DFT results

- aqueous [In(H2PO4)2(H2O)4]⁺, octahedral, singlet, ligand bound by 2 phosphoryl O, protonated at phosphoryl O ×4; ligand, in any protonation state: phosphate: ωB97M-V/SMD//B3LYP-D4 with no outer waters HOMO energy -11.155 eV, LUMO energy (may be a diffuse state) 0.102 eV, continuum solvation energy -409.1 kJ/mol, dipole moment (about the center of mass) 15.46 D
- [Ga(H2PO2)(H2O)5]²⁺(aq), octahedral, singlet, ligand bound by 1 O; ligand, in any protonation state: hypophosphite: ωB97M-V/SMD//B3LYP-D4 with no outer waters HOMO energy -10.870 eV, LUMO energy (may be a diffuse state) 0.235 eV, continuum solvation energy -1011.9 kJ/mol, dipole moment (about the center of mass) 17.07 D
- aqueous-phase [Si(C3H5O3)(OH)3], tetrahedral, singlet, ligand bound by 1 alcohol O, protonated at carboxyl O; ligand, in any protonation state: L-lactate: ωB97M-V/SMD//B3LYP-D4 with no outer waters HOMO energy -10.684 eV, LUMO energy (may be a diffuse state) 0.687 eV, continuum solvation energy -66.3 kJ/mol, dipole moment 3.62 D
- aqueous-phase [CoCl3(H2O)3], octahedral coordination, spin singlet: ωB97M-V/SMD//B3LYP-D4 with no outer waters HOMO energy -9.712 eV, LUMO energy (may be a diffuse state) -1.100 eV, continuum solvation energy -111.9 kJ/mol, dipole moment 5.49 D
- monoanion [Cu(HO2)3(H2O)]⁻ in water solution, square planar, doublet, ligand bound by 3 O, protonated at O ×3; ligand, in any protonation state: peroxide: ωB97M-V/SMD//B3LYP-D4 with no outer waters HOMO energy -8.631 eV, LUMO energy (may be a diffuse state) 0.260 eV, continuum solvation energy -337.9 kJ/mol, dipole moment (about the center of mass) 11.19 D
- monoanion [Cu(C2O4)(H2O)]⁻ in water solution, distorted T-shaped, singlet, ligand bound by 2 carboxyl O; ligand, in any protonation state: oxalate: ωB97M-V/SMD//B3LYP-D4 with no outer waters HOMO energy -8.289 eV, LUMO energy (may be a diffuse state) 0.639 eV, continuum solvation energy -379.4 kJ/mol, dipole moment (about the center of mass) 19.88 D
- solute C4H7NO4 in liquid H2O, singlet, protonated at amine N and carboxyl O; ligand, in any protonation state: iminodiacetate: ωB97M-V/SMD//B3LYP-D4 with no outer waters HOMO energy -10.033 eV, LUMO energy (may be a diffuse state) 0.882 eV, continuum solvation energy -180.3 kJ/mol, dipole moment 14.89 D
- [TiO(C2H2O3)(OH)2]²⁻ dianion in the aqueous phase, distorted trigonal bipyramidal, singlet, ligand bound by 1 alcohol O and 1 carboxyl O; ligand, in any protonation state: glycolate: ωB97M-V/SMD//B3LYP-D4 with no outer waters HOMO energy -9.279 eV, LUMO energy (may be a diffuse state) 0.931 eV, continuum solvation energy -855.9 kJ/mol, dipole moment (about the center of mass) 3.33 D